DFT results

When the [1-100]-oriented open step edge on the (0001) face of hexagonal Co (cobalt) (P63/mmc) (unreconstructed, one layer high, from the vicinal (11-26) surface with terraces 3.7 Å wide, mean of two alternating steps) is calculated with LDA on rescaled PBEsol geometries (remark: such dipoles came out smaller than the few measured ones), the step dipole moment per repeat unit (positive when it reduces the work function) is 0.313 D. When HF/InP(110) (0.7 molecules nm⁻² adsorbed on the clean surface) (1.47 nm² cell) is calculated with HSE06//r2SCAN+rVV10 (remark: r2SCAN+rVV10 missed its lab check on level shifts), the E_VBM − E_vac for the upper half of the slab is -5.88 eV and the conduction band minimum of the slab's upper half relative to vacuum is -4.05 eV. We ran ωB97M-V//r2SCAN+rVV10 on the reaction Zr* + F* + H(Me2amd)(g) → Zr(Me2amd)* + HF(g) (Me2amd = N,N'-dimethylacetamidinate) at a top Zr atom (originally bonded to already come out onto the surface, 6.4 Å from its site, and has 6 F) on fluorinated monoclinic ZrO2(-111), with 18.0 F per nm² (in a rebuilt form of the surface, 1.33 nm² cell) (remark: not checked against measurements; includes a rearrangement of the surface; the surface has many rebuilt forms, and lower ones may exist; the surface is metastable, as it has a lower form) and found that its ligand-uptake reaction energy is -0.30 eV. When the band of the Si-N stretch of N bonded to two C and two Si (mixed with the N-C stretch of CH2 bonded to C and N; one mode per cell) at the reacting site after the step Hf(NEtMe)4 → Hf(NEtMe)3* + NEtMe* on bare α-quartz SiO2(0001), closed by siloxane bridges (1.4 nm² cell) is calculated with r2SCAN+rVV10 (remark: not checked against measurements; the product may have lower forms; less sure, as it couples to atoms that were held), the IR intensity per cell with the field normal to the surface is 57 km/mol. When gaseous PO2Cl (name: chlorodioxophosphorus) is calculated with ωB97X-D3(BJ), the E_ZPE is 0.275 eV. We ran rev-vdW-DF2//r2SCAN+rVV10 on the reaction C3H7Cl2Si* + H2 → C3H8Cl2Si + H* at a full inhibitor layer of trichloro(propyl)silane (bound by Si(nPr)Cl3 + H* → SiC3H7Cl2* + HCl; 2.7 per nm²) on a-Al2O3 with an OH site density of 7.2 sites/nm² (1.11 nm² cell) (remark: r2SCAN+rVV10 missed its lab check on layers' densities and losses; a higher saddle may lie on the way; one patch of a glass that a learned potential made; other bonds change too; the slab has a lower form) and found that its activation barrier from the adsorbed state is 2.10 eV and its E_TS − E(separated reactants) is 1.98 eV. We ran PBEsol ΔSCF on r2SCAN+rVV10 geometries on a surface N atom (bonded to 3 Al; level with the surface's top heavy atom; one of 6 alike) of pristine AlN(10-10) (remark: its lab check passed, but had no case like this) and found that its N 1s binding energy (referenced to the vacuum level, calibrated to one measured line) is 400.46 eV and its N 1s relative binding energy (substrate line set to zero) is -0.89 eV. We ran PBE0-D3(BJ) on r2SCAN+rVV10 geometries on one CO molecule in SiN:H (amorphous, H content 20 at.%, model Si44N62H26) (at one cell's bottleneck, in a ring of 9 Si and 9 N atoms, centred 1.87 Å from the nearest atom of the undisturbed glass, closest contact C to H 1.84 Å) (remark: not checked against measurements; the glass is a bond-switching model; for the intact gas, which may also react with the glass) and found that its activation energy for permeation, from the gas phase to the top of the easiest path through the glass is 0.90 eV and its energy barrier for diffusion along the easiest path through the glass (highest point minus lowest-energy site) is 1.39 eV. We ran CCSD(T)//ωB97X-D3(BJ) on the gas-phase reaction WCl5 + Si(OH)(OSiH3)3 → W(OH)Cl4 + SiCl(OSiH3)3 (second reactant: a molecular model of a lone silanol; surface modeled: silica) (remark: not checked against measurements; strong spin-orbit coupling is left out) and found that its enthalpy change of the reaction at 298 K is 1.8 kJ/mol. We ran HSE06 band edges on the r2SCAN+rVV10 line-up on the Mo/o-ZrO2/Mo stack in short circuit ((001)-oriented Pca2_1 film, (110)-oriented metal) (8 cation planes thick, bcc Mo strained to fit the film, abrupt single-domain model, polarization counted from cubic fluorite) (remark: this method missed its lab check) and found that its electron barrier height for polarization directed away from the interface is 1.89 eV, its conduction-band offset from the electrode Fermi level (P toward the interface) is 1.69 eV, its p-type SBH (polarization away from the interface) is 3.66 eV and its φ_Bp at the interface where P points from the film into the electrode is 3.86 eV. We ran rev-vdW-DF2 on EtSH adsorbed on Mo(110), with half a layer of O in threefold hollows (2×1) (coverage 0.89 per nm², intact) (remark: at best metastable, as a reacted form is lower in r2SCAN+rVV10) and found that its length of the shortest adsorbate-to-surface S-Mo bond is 2.45 Å. When Sr-substituted polar orthorhombic ZrO2 with Sr on 3.12% of cation sites and 1.56% of the O sites vacant to compensate it (clamped to the polar phase's (111) plane at +3% biaxial strain, in its own lowest orientation, one quasi-random Zr31SrO63 cell) is calculated with HSE06 on r2SCAN+rVV10 geometries (remark: not checked against measurements), the ΔE vs. polar Pca21 film is 0.0 meV per formula unit. We ran ωB97X-D3(BJ) on gaseous SiCl2(OEt) (name: dichloro(ethoxo)silicon) and found that its E_ZPE is 2.047 eV. When the reaction SiHCl3(g) → SiHCl2* + Cl* (dissociative adsorption; the two halves go to the two atoms of one dimer) at whichever two nearby dimer atoms give the lowest path (bare Si and bare Si) on clean (001) surface of silicon with 2×1 periodicity (2.36 nm² cell) is calculated with r2SCAN+rVV10 (remark: not checked against measurements), the adsorption energy before reaction, E(adsorbed) − E(separated) is -0.40 eV and the product energy referenced to the separated reactants is -2.44 eV. We ran r2SCAN on a Ga atom (bonded to 5 O; 3.33 Å from the defect) at an O vacancy holding one H (charge +1; as H on metal; the missing O was bonded to 2 In, 1 Ga and 1 Zn; nearest metals Ga at 1.6 Å, Zn at 2.0 Å, In at 2.2 Å, In at 2.6 Å and Zn at 3.3 Å) in a-InGaZnO4 model prepared by cooling at 3 K/ps (remark: not checked against measurements; a learned potential made the glass; without the cell's charged background, about 0.2 eV higher per unit of positive charge; with the core hole its sign may differ) and found that its initial-state ΔBE(Ga 1s) vs. the Ga mean in the defect-free film is 0.42 eV and its defect-induced initial-state shift in the Ga 1s binding energy of the same atom is 0.12 eV. We ran ωB97X-D3(BJ) on the reactant adduct in the vapor-phase ligand-exchange step MoOCl3 + Al(CH3)3 → MoO(CH3)Cl2 + Al(CH3)2Cl (doublet) and found that its r(Al–Cl) for the bond made in the reaction is 3.90 Å and its Mayer bond order for the aluminum–chlorine bond established in the course of the reaction is 0.00. We ran ωB97M-V//ωB97X-D3(BJ) on gaseous AlF3 (name: aluminium trifluoride) (remark: unsure, as CCSD(T) disagrees) and found that its adiabatic ionization energy is 14.16 eV. When cleavage of hydrogen from surface-bound CH3NH, with CH3N and H both staying adsorbed, on Mo5Si3(110) terminated by silicon is calculated with rev-vdW-DF2 (remark: this method missed its lab check), the energy barrier for the surface reaction from the adsorbed initial state is 1.23 eV. We ran PBE0-D3(BJ) on the gas-phase reaction SnEtCl3 → SnEtCl2 + Cl and found that its bond strength as the dissociation enthalpy at T = 298 K is 360.0 kJ/mol and its entropy of reaction at 298 K and 1 bar is 136 J/(mol K). When tetragonal (P42/nmc) HfO2 with Sr on 3.12% of the cation sites and compensating vacancies on 1.56% of the O sites (stress-free, one quasi-random Hf31SrO63 cell) is calculated with r2SCAN+rVV10 (remark: this method missed its lab check; the tetragonal cell is distorted, and is tetragonal only on average), the energy difference from the polar Pca2_1 phase, E − E(Pca2_1) is 44.7 meV per formula unit. We ran r2SCAN on the Cu adatom on fcc Cu(311) (in a larger cell of 165 sites, ideal cut) (remark: not checked against measurements) and found that its formation energy with respect to the bulk is 0.23 eV. When the reaction SiF* → F* + Si* on Si-terminated IrSi(011) (axes b < a < c) is calculated with harmonic transition-state theory on r2SCAN+rVV10//rev-vdW-DF2 (remark: the same calculation in rev-vdW-DF2 missed its lab check on barriers), the lg(k_fwd/s⁻¹) at 200 °C is 4.8, the lg(k_fwd/s⁻¹) at 300 °C is 6.2, the lg(k_fwd/s⁻¹) at 400 °C is 7.2 and the log₁₀(k_−1/s⁻¹), reverse step, per site with θ = 1 for each reacting adsorbate, T = 300 °C is 4.2. When nitrogen substituting for oxygen in amorphous indium gallium oxide with In:Ga = 1:1 (at an O site originally bonded to Ga at 1.98 Å, Ga at 2.04 Å, In at 2.16 Å, In at 2.54 Å) is calculated with DD-PBE0 (remark: a learned potential made the glass; not checked against measurements, and a related check on crystals missed; one site in one model), the (+/−) transition level below the conduction band is 1.22 eV and the (+/−) transition level above the valence band is 2.27 eV. We ran ωB97M-V//ωB97X-D3(BJ) on the capture of a free electron by vapor-phase GeCl2(NH2) with dissociation to GeCl2⁻ + NH2 (remark: not checked against measurements) and found that its thermodynamic energy threshold E_thr at 0 K is 0.15 eV.